Calculated properties

When O at the coincidence interface of Ru(0001) with Ta-terminated WC-type TaN(0001) (one solute atom per 1.01 nm², matched at 16:13 surface cells, rotated by 13.9°, TaN strained by 2.2% and 2.2%) is calculated with r2SCAN meta-GGA (remark: not checked against measurements; an idealized interface, with no sites tried inside the TaN; the host has moments that may be an artifact; the conductor would break within itself first), the free-surface segregation energy from an interstitial site in bulk Ru (negative if bound), solute on the TaN fracture surface is -6.94 eV.

We ran ωB97M-V with measured sublimation enthalpies on the reaction Ru(acac)3(g) + 8 O3(g) → Ru(s) + 15 CO2(g) + 21/2 H2(g) (acac: acetylacetonate) (remark: this method missed its lab check) and found that its heat of reaction at 298 K (ΔH) is -63.80 eV.

We ran r2SCAN+rVV10 on the reaction Hf(MeCp)2Me(OMe) → Hf(MeCp)2(OMe)* + Me* (Hf(MeCp)2Me(OMe) = methoxo(methyl)bis(methylcyclopentadienyl)hafnium) on clean tungsten (110) surface (1.13 nm² surface unit cell) (remark: crowded by its periodic images; the saddle may be that of another motion) and found that its Hf–C separation at the saddle point for the bond that breaks is 2.67 Å and its lower bound for the imaginary normal-mode frequency of the first-order saddle point is 50 cm⁻¹.

When an O atom (in Cl2MoO2; bonded to Mo, and to Si of the surface) of reacted MoO2Cl2 (inserted into a surface Si-Si bond) on Si(100)-(2×1):H,OH with one of each on every dimer and all OH along the same edge of the row (θ = 0.85 nm⁻²) is calculated with r2SCAN ΔSCF on r2SCAN+rVV10 geometries (remark: its lab check passed, but had no case like this; other products may be lower; less sure, as electrons probably drifted into a level that the hole pulls down), the O 1s BE (vs. E_vac of the adsorbate-free surface, one-point calibration to experiment) is 535.60 eV.

When the second transition state in the aqueous cleavage of the Si-Si bond of SiH2(OH)-SiH2BH3⁻ (a cluster model of boron-doped silicon) by HF (3 further explicit waters, etchant at 1 mol/L, associative path; at this point: Si-Si breaks and H transfer) is calculated with ωB97M-V/SMD//B3LYP-D4, the Si-Si Wiberg bond order (bond to the leaving group) is 0.38, the intrinsic atomic orbital (IAO) charge on the Si center is 1.26 e and the IAO charge on the leaving Si is -0.03 e.

When LaRh3Si2 in P6/mmm is calculated with TASK (remark: not checked against measurements; the lattice has imaginary phonons at 295 K in one or more functionals), the ρ₀λ product along a (constant mean free path approximation) is 41.8 ×10⁻¹⁶ Ω m², the (ρ₀λ)_c, constant mean free path is 8.36 ×10⁻¹⁶ Ω m² and the orientation-averaged ρ₀λ figure of merit in the constant-mean-free-path approximation is 17.9 ×10⁻¹⁶ Ω m².

When the reaction RuO4 → RuO3* + O* at a full inhibitor layer of trichloro(propyl)silane (bound by Si(nPr)Cl3 → SiC3H7Cl2* + Cl*; 2.0 per nm²) on clean copper (111) surface (cell footprint 1.48 nm², gas pressure set to 10 Pa) is calculated with transition-state theory on r2SCAN+rVV10 (remark: not checked against measurements; from a constrained structure, not a true saddle; the inhibitors move aside, over an unknown barrier; the rate leaves out the wait in a deeper state, so may be far too fast; the top may be a constrained point on the way into the layer; with estimated vibrations), the log10 of net reaction events per site per second at 150 °C, disregarding competing reactions is 4.0, the log10 of net reaction events per site per second at 250 °C, disregarding competing reactions is 3.5 and the log10 of net reaction events per site per second at 350 °C, disregarding competing reactions is 3.1.

We ran optB86b-vdW on double-layer HfS2 with a 180° interlayer rotation and atomic planes stacked AbC CbA from bottom to top (-4% in-plane biaxial strain, sites labeled bottom to top, uppercase for anions and lowercase for cations) (remark: not checked against measurements; sensitive to the choice of valence shells) and found that its energy difference relative to the AbC AcB stacking configuration is 58.33 meV per unit cell and its interlayer spacing d (between the facing atomic planes) is 3.450 Å.